Computed values

When the reaction Zr(hfac)3* + F* + Hhfac(g) → Zr(hfac)4* + HF(g) at a top Zr atom (originally bonded to 6 F) on amorphous ZrF4 (1.39 nm² cell) is calculated with RPBE//r²SCAN+rVV10 (remark: not checked against measurements; a state may be metastable; crowded by its periodic images; one site of one small amorphous model), the reaction energy of the ligand's uptake is 0.79 eV.
When a surface Pt atom (bonded to H and 9 Pt; level with the adsorbate-free surface's top heavy atom; one of 3 alike) beside the adsorbed product of the step GeH4 → GeH3* + H* on Pt(111) (clean surface) (0.94 nm⁻² coverage) is calculated with r²SCAN ΔSCF on r²SCAN+rVV10 geometries (remark: its lab check passed, but had no case like this; the program warned about the relaxation's electronic state; the product may have lower forms), the core-level Pt 4f7/2 binding energy (from the Fermi level, calibrated to one measured line) is 70.86 eV, the core-level Pt 4f7/2 binding-energy shift (relative to the substrate's own line) is -0.20 eV, the initial-state part of the Pt 4f7/2 shift (relative to the substrate's own line) is -0.41 eV and the final-state (screening) part of the Pt 4f7/2 shift (relative to the substrate's own line) is 0.21 eV.
When an Al/Cu-terminated θ-CuAl₂(101) slab with adsorbed CH₃O (in-plane cell area 1.41 nm²) is calculated with RPBE//rev-vdW-DF2 (remark: not checked against measurements; lies above a mixture of thinner and denser layers in rev-vdW-DF2), the mean formation energy per adsorbate (2.8 per nm², against CH4(g), H2O(g) and H2(g)) is 0.51 eV.
We ran HSE06 on a Si dangling bond (backed by two N and one O) with an added CH₃ near the Si₄O₅N₂/Si(001) interface (1.9 angstroms inside the Si₄O₅N₂ (amorphous) from interface 1) (remark: one site in one model; the site was built around H, so may be tight; a lower structure may be missing; not checked against measurements) and found that its passivation reaction energy (negative if exothermic) exchanging atoms with graphite and H2 molecules (Fermi level at mid-gap of Si) is -1.95 eV and its passivation reaction energy (negative if exothermic) from CH4, releasing 1/2 H2 (Fermi level at mid-gap of Si) is -0.58 eV.
When the reaction Nb-O + H2 → Nb-H + H-O of one molecule with one Nb-O bond in amorphous Nb₂O₅ network (one representative site, d(Nb–O) = 1.89 Å, ∠Nb–O–Nb = 139°, attacked Nb bound to 7 O, leaving O to 2 Nb) is calculated with r²SCAN+rVV10 (remark: a learned potential made the glass; other bonds change too; reducing the cations instead may be far more favourable; the attacked bond doesn't fully break), the zero-point correction to the transition-state energy (relative to the free gas and the empty glass) is 0.15 eV and the zero-point correction to the reaction energy (from the free gas and the empty glass) is 0.28 eV.
When the reaction Al(CH3)* → Al* + CH3* on Al-terminated Al3Ta(110) precovered with 9.3 C per nm² (in-plane cell area 1.4 nm²) is calculated with harmonic transition-state theory on r²SCAN+rVV10//rev-vdW-DF2 (remark: the same calculation in rev-vdW-DF2 missed its lab check on clean surfaces' barriers; the surface itself rearranges; the layer rearranges into a lower form than its reference; the layer has a lower arrangement that the search missed; counts from the reactant's rearranged layer; the top may be too high, as its layer is in a higher form than the reactant's; the search may have missed a lower arrangement of the layer; may include a further rebuilding of the surface), the log10 of the forward rate constant in s⁻¹ (200 °C) is 13.0, the log10 of the forward rate constant in s⁻¹ (300 °C) is 13.1 and the log10 of the forward rate constant in s⁻¹ (400 °C) is 13.1.
When Zn-on-Al substitutional defect near the amorphous Al₂O₃/amorphous In₃GaZn₂O₈ heterointerface (2.3 Å from interface 2 in a-Al₂O₃, coordinated by 4 O) is calculated with TASK (remark: one site in one model; one charge is only metastable; the glass itself may hold the carrier; the same calculation in HSE06 missed its lab check), the transition level above valence band of amorphous In3GaZn2O8 (0/-1) is -0.28 eV.
When the reaction (MeCp)* → cyclo[C(CH2)CHCHCHCH]* + H* on Al-terminated D023-ZrAl3(110) is calculated with rev-vdW-DF2 (remark: not checked against measurements), the reaction energy (each species adsorbed separately) is 0.30 eV.
When N on the O site in monoclinic ZrO₂ (charge +2, at a 3-fold site of O, C1 symmetry, local vibrational mode: the only one, mainly a stretch of O-N) is calculated with r2SCAN (remark: its lab check passed, but had no case like this), the isotope shift of the harmonic wavenumber (¹⁵N in place of ¹⁴N at the defect's N) is -18.2 cm-1 and the isotope shift of the harmonic wavenumber (¹⁸O in place of ¹⁶O at an O 1.39 Å from the defect's N) is -24.6 cm-1.
When rocksalt-structured GaN with 16.7% of its cation sites taken by Ca and 8.33% by Nb (unstressed, disorder represented by a single Ga₃₆Ca₈Nb₄N₄₈ quasirandom cell) is calculated with r²SCAN+rVV10 (remark: not checked against measurements), the lattice constant a is 4.440 Å.
When a Pt interstitial defect in BN (space group F4̄3m, cubic) is calculated with r²SCAN with HSE06 band edges (remark: a lower state may be missing; the guest may have taken a host atom's site; a further charge may be stable), the lowest stable charge is -1 e.
When the band of the antisymmetric Ge-H stretch of GeH3 bonded to Ge (2 modes per cell) at the reacting site after the step Ge2H6(g) → Ge2H5* + H* (at the two atoms of one dimer (bare Si and bare Si)) on (001) face of silicon (2×1 structure, rest of the surface covered with H) (in-plane cell area of 2.4 nm²) is calculated with PBEsol (remark: not checked against measurements; the product may have lower forms), the infrared intensity (per cell, field normal to the surface) is 77 km/mol.